Calculations on the aqueous cleavage of the Ge-Ge bond of GeH3-GeH3 (a cluster model of germanium) by OH⁻ with N(CH3)4⁺ (adduct-free direct pathway, 1 M etchant as a preformed complex, 3 added explicit waters) with PBE0-D3(BJ)/SMD//B3LYP-D4 (remark: this method missed its lab check; the change with temperature is unreliable; a structure keeps a stray imaginary mode; ωB97M-V's barriers for Ge and SiGe are far above those from measured etch rates) yield a log10 of the Eyring rate constant per bond (s⁻¹) at 80 °C and 1 M preassociated etchant of -2.7. Calculations on H₃PO₄ attack on an AlCl₂(H₂O)-OAl(OH)₂(H₂O) cluster representing Al₂O₃ with Al–O bond rupture in aqueous medium (3 additional explicit water molecules, 1 M etchant, pathway in which the metal first binds the incoming group) with r2SCAN-D4/SMD//B3LYP-D4 (remark: this method missed its lab check; the change with temperature is unreliable; the metal has fewer neighbors than in many solids, so may react far more easily than its film; the metal may hold too few waters; ωB97M-V's barriers on metals are below measured ones; forms with a further bridge, which can be much lower, were left out) yield a lg(k/s⁻¹) per bond from Eyring theory at 80 °C and c(etchant) = 1 mol/L of 8.2 and a lg(k/s⁻¹) per bond from Eyring theory at 160 °C and c(etchant) = 1 mol/L of 8.9. With PBE0-D3(BJ)/SMD//B3LYP-D4, we obtain for the aqueous cleavage of the Si-N bond of Si(OSiH3)3-NHSiH3 (a cluster model of silicon oxynitride) by HF with HCl (3 further explicit waters, etchant at 1 mol/L, its parts already together, associative path) (remark: this method missed its lab check; the change with temperature is unreliable; ωB97M-V's Si-N barriers are far below those from measured etch rates) a log10 of the Eyring rate constant per bond (s⁻¹) at 80 °C and 1 M preassociated etchant of 4.8. Calculations on aqueous peracetic acid oxidizing the Si-Si bond of the SiGe model cluster Si(OH)₃-Si(SiH₃)(GeH₃)₂ (stepwise oxidation mechanism, 3 additional explicit waters, etchant concentration 1 mol/L) with r2SCAN-D4/SMD//B3LYP-D4 (remark: this method missed its lab check; the change with temperature is unreliable) yield a lg(k/s⁻¹) per bond from Eyring theory at 80 °C and c(etchant) = 1 mol/L of 1.4. Calculations on the aqueous cleavage of the Si-N bond of Si(NH2)2(OH)-NH2 (a cluster model of silicon nitride) by two HF (3 further explicit waters, etchant at 1 mol/L, its parts already together, associative path) with ωB97M-V/C-PCM//B3LYP-D4 (remark: this method missed its lab check; the change with temperature is unreliable; ωB97M-V's Si-N barriers are far below those from measured etch rates) yield a log10 of the Eyring rate constant per bond (s⁻¹) at 80 °C and 1 M preassociated etchant of 6.4. With r2SCAN-D4/SMD//B3LYP-D4, we obtain for aqueous silicon–hydrogen bond oxidation in the Si(SiH₃)₃–H cluster model of Si with HO₂⁻ as the oxidant (etchant conc. 1 M, single-step oxidation, 6 added explicit H₂O) (remark: this method missed its lab check; the change with temperature is unreliable) a lg(k/s⁻¹) per bond from Eyring theory at 80 °C and c(etchant) = 1 mol/L of 3.4. Calculations on the aqueous cleavage of the Ge-O bond of GeH2(GeH3)-OH (a cluster model of germanium) by acid hydrolysis with H3O⁺ (plus 3 explicit H2O, etchant conc. 1 M, proceeding associatively) with PBE0-D3(BJ)/SMD//B3LYP-D4 (remark: this method missed its lab check; the change with temperature is unreliable; rough, as its top isn't a saddle) yield a lg(k/s⁻¹) per bond from Eyring theory at 80 °C and c(etchant) = 1 mol/L of 7.3 and a lg(k/s⁻¹) per bond from Eyring theory at 160 °C and c(etchant) = 1 mol/L of 6.8. Calculations on the aqueous cleavage of the Sc-N bond of Sc(OH)F(H2O)-NHSc(OH)2(H2O) (a cluster model of ScN) by acid hydrolysis with H3O⁺ (3 further explicit waters, etchant at 1 mol/L, hydrolysis) with LC-ωPBE-D3(BJ)/SMD//B3LYP-D4 (remark: this method missed its lab check; the change with temperature is unreliable; the metal has fewer neighbors than in many solids, so may react far more easily than its film; the metal may hold too few waters; ωB97M-V's barriers on metals are below measured ones; forms with a further bridge, which can be much lower, were left out) yield a lg(k/s⁻¹) per bond from Eyring theory at 80 °C and c(etchant) = 1 mol/L of 4.5 and a lg(k/s⁻¹) per bond from Eyring theory at 160 °C and c(etchant) = 1 mol/L of 5.9. Calculations on the oxidation of the Si-Si bond in the silicon cluster model SiH(SiH₃)F-SiH₃ by aqueous H₂O₂/HF (+3 explicit H2O, [preassociated etchant] = 1 M, stepwise oxidation) with DLPNO-CCSD(T)/CBS//B3LYP-D4 plus ωB97M-V/SMD solvation (remark: this method missed its lab check; the change with temperature is unreliable) yield a log10 of the Eyring rate constant per bond (s⁻¹) at 80 °C and 1 M preassociated etchant of -1.6. Calculations on the aqueous cleavage of the Si-N bond of Si(OH)3-NHSiH3 (a cluster model of silicon nitride) by HF2⁻ (4 further explicit waters, etchant at 1 mol/L, associative path) with PBE0-D3(BJ)/SMD//B3LYP-D4 (remark: this method missed its lab check; the change with temperature is unreliable; ωB97M-V's Si-N barriers are far below those from measured etch rates) yield a lg(k/s⁻¹) per bond from Eyring theory at 80 °C and c(etchant) = 1 mol/L of 4.3. With PBE0-D3(BJ)/SMD//B3LYP-D4, we obtain for the aqueous cleavage of the Si-N bond of Si(OH)3-NHSi(NH2)3 (a cluster model of silicon nitride) by OH⁻ (3 further explicit waters, etchant at 1 mol/L, associative path) (remark: this method missed its lab check; the change with temperature is unreliable; ωB97M-V's Si-N barriers are far below those from measured etch rates) a lg(k/s⁻¹) per bond from Eyring theory at 80 °C and c(etchant) = 1 mol/L of 3.1. Calculations on the oxidation of the Si-Si bond in the silicon cluster model Si(SiH₃)F₂-SiH₃ by H₂O₂ in aqueous solution (cluster-continuum, 1 added explicit waters, etchant at 1 M, stepwise oxidative path) with PBE0-D3(BJ)/SMD//B3LYP-D4 (remark: this method missed its lab check; the change with temperature is unreliable) yield a lg(k/s⁻¹) per bond from Eyring theory at 80 °C and c(etchant) = 1 mol/L of -4.0.